r2SCAN gives Sr2HgO3 (R-3m) an average nearest-neighbor distance of 2.261 Å, a length of lattice vector a of 3.753 Å, a c of 28.20 Å and an average distance from the Sr site to its 6 nearest neighbors of 2.559 Å.

r2SCAN predicts that H4PbNCl3 (R3) (+3.38% shear strain between [1-100] and [0001]) has an average nearest-neighbor distance of 1.637 Å, a d_min(Cl–first shell) of 2.250 Å and a maximum distance from Cl to its first-shell neighbors of 2.268 Å.

r2SCAN gives AuIn3As2Te2 (P-4m2) (+6.75% shear strain between [110] and [001]) an average nearest-neighbor distance of 2.673 Å, a d_min(As–first shell) of 2.649 Å and a maximum distance from As to its first-shell neighbors of 2.687 Å.

r2SCAN predicts that Ta3InB (Pm-3m) (on the lattice of Zr3InB) has an average nearest-neighbor distance of 2.522 Å and an average distance from the Ta site to its 2 nearest neighbors of 2.329 Å.

PBEsol predicts that Dy2CuAu (Fm-3m) (+4.5% shear strain between [110] and [001]) has an average nearest-neighbor distance of 2.960 Å, a d_min(Au–first shell) of 2.971 Å and a maximum distance from Au to its first-shell neighbors of 3.085 Å.

r2SCAN gives CsK3H4 (I4/mmm) (+2.4% biaxial strain in the (001) plane, other dimensions held) an average nearest-neighbor distance of 2.857 Å, a d_min(Cs–first shell) of 3.029 Å and a maximum distance from Cs to its first-shell neighbors of 3.112 Å.

r2SCAN predicts that Pd2Si3 (P63/mmc) (on the lattice of Ni2Si3) has an average nearest-neighbor distance of 2.295 Å and an average distance from the Pd site to its 8 nearest neighbors of 2.353 Å.

r2SCAN gives Cr3MnAl2 (P4mm) (on the lattice of Cr3MnGa2) an average nearest-neighbor distance of 2.427 Å and an average distance from the Al site to its 14 nearest neighbors of 2.692 Å.

r2SCAN predicts that Ca2HfVSb4 (P2/m) (on the lattice of Ca2HfZrSb4) has an average nearest-neighbor distance of 2.954 Å and an average distance from the V site to its 6 nearest neighbors of 2.859 Å.

r2SCAN+D3(BJ) gives 1T-hafnium diselenide (+2% uniaxial strain along [0001], other dimensions held) an average nearest-neighbor distance of 2.664 Å, a d_min(Se–first shell) of 2.664 Å and a maximum distance from Se to its first-shell neighbors of 2.664 Å.

r2SCAN gives ZrTaC (R3m) (on the lattice of TiTaC) an average nearest-neighbor distance of 2.147 Å and an average distance from the Zr site to its 3 nearest neighbors of 2.220 Å.

r2SCAN predicts that PdAuPtSn2 (P3m1) (on the lattice of PdAuNiSn2) has an average nearest-neighbor distance of 2.643 Å and an average distance from the Pt site to its 11 nearest neighbors of 2.828 Å.